Compound & Space group & System & Theory & Remark & Result \\
\hline
CsYZnSe₃ & Cmcm, No. 63 & CB electrons & r²SCAN + SOC & - & Seebeck coefficient α for a doping density of 1e+18/cm³ at 600 K -598 μV/K; Seebeck coefficient α for a doping density of 1e+19/cm³ at 600 K -400 μV/K; Seebeck coefficient α for a doping density of 1e+20/cm³ at 600 K -210 μV/K; Seebeck coefficient α for a doping density of 1e+21/cm³ at 600 K -69 μV/K \\
SrCaMnGaO5 & C2 & - & r²SCAN+U and HSE06 & signs depend on the cell's orientation & piezoelectric matrix element e14 (stress-charge form) -0.09 C/m²; piezoelectric matrix element e16 (stress-charge form) -0.27 C/m²; piezoelectric matrix element e21 (stress-charge form) -0.33 C/m²; piezoelectric matrix element e22 (stress-charge form) 0.95 C/m²; piezoelectric matrix element e23 (stress-charge form) -0.11 C/m²; piezoelectric matrix element e25 (stress-charge form) -0.14 C/m² \\
K₂Cd(SeO₃)₂ & R3̄m, No. 166 & - & r2SCAN & without LO-TO splitting & ω_max(Γ) 820 cm⁻¹ \\
ordered In₀.₂₅Al₀.₇₅BO₃ & R32, No. 155 & - & r2SCAN & - & static ε_r 9.1 \\
monazite praseodymium(III) phosphate & - & - & r2SCAN & - & static ε_r 10.7 \\
NaMnAs & P4/nmm, No. 129 & - & r2SCAN & - & Na root mean square displacement (1D RMSD) at 298 K 0.136 Å; Mn root mean square displacement (1D RMSD) at 298 K 0.095 Å; As root mean square displacement (1D RMSD) at 298 K 0.093 Å \\
ZrAs₂ (zirconium diarsenide) & Pnma, No. 62 & CB electrons & r²SCAN + SOC & The undoped crystal's own electrons and holes change the coefficient by 10 μV/K or more up to 10²¹ per cm³ at 300 K, up to 10²¹ at 600 K and up to 10²¹ at 900 K, and the second set's often at heavier doping and lower temperature too. Those values hang on the overlap, and on giving electrons and holes the same relaxation time. r2SCAN can close a real gap. HSE06 gives these bands no gap & Seebeck coefficient α for a doping density of 1e+18/cm³ at 300 K -14 μV/K; Seebeck coefficient α for a doping density of 1e+19/cm³ at 300 K -14 μV/K; Seebeck coefficient α for a doping density of 1e+20/cm³ at 300 K -16 μV/K; Seebeck coefficient α for a doping density of 1e+21/cm³ at 300 K -16 μV/K \\
inverse spinel dizinc stannate & P4₁22, No. 91 & - & r2SCAN & - & rms deviation of oxygen atoms from their equilibrium positions along one axis at 0 K 5.3 pm; rms deviation of oxygen atoms from their equilibrium positions along one axis at 300 K 7.4 pm; rms deviation of zinc atoms from their equilibrium positions along one axis at 0 K 4.1 pm; rms deviation of zinc atoms from their equilibrium positions along one axis at 300 K 7.7 pm; rms deviation of tin atoms from their equilibrium positions along one axis at 0 K 3.1 pm; rms deviation of tin atoms from their equilibrium positions along one axis at 300 K 6.2 pm \\